2H-aluminium nitride, Y_Al–V_N center, charge -2, spin 1/2, about Cs symmetry, nucleus: N with 4 Al at 1.86 to 1.94 Å, 4.19 Å from the atom with the most spin, mean of 2 alike by DD-PBE0 on HSE06 geometries => isotropic part of the nitrogen-14 hyperfine tensor 4.97 MHz, nitrogen-14 anisotropic hyperfine parameter (A∥ − a)/2 0.70 MHz, ¹⁴N nuclear quadrupole coupling constant -0.30 MHz, spin-up minus spin-down electron count in the atom's Voronoi cell 0.014 electrons
hexagonal gallium(III) nitride, Mg_Ga–P_N center, charge 0, spin 1/2, about C3v symmetry, nucleus: N with 3 Ga at 1.91 to 1.93 Å and 1 Mg at 1.99 Å, 3.28 Å from the atom with the most spin, mean of 3 alike by PBEsol on HSE06 geometries => isotropic part of the nitrogen-14 hyperfine tensor 4.15 MHz, nitrogen-14 anisotropic hyperfine parameter (A∥ − a)/2 3.49 MHz, ¹⁴N nuclear quadrupole coupling constant -1.82 MHz, spin-up minus spin-down electron count in the atom's Voronoi cell 0.069 electrons
h-boron nitride (space group P6₃/mmc), B_N–Si_B center, at the measured lattice, charge 0, spin 1/2, about Cs symmetry, nucleus: N with 3 B at 1.45 to 1.46 Å, 3.18 Å from the atom with the most spin by hybrid DFT (HSE06) => isotropic part of the nitrogen-14 hyperfine tensor 2.93 MHz, nitrogen-14 anisotropic hyperfine parameter (A∥ − a)/2 0.95 MHz, ¹⁴N nuclear quadrupole coupling constant -0.17 MHz, EFG asymmetry parameter η 0.39, spin-up minus spin-down electron count in the atom's Voronoi cell 0.017 electrons, s-orbital spin population in the atom's PAW sphere 0.001 electrons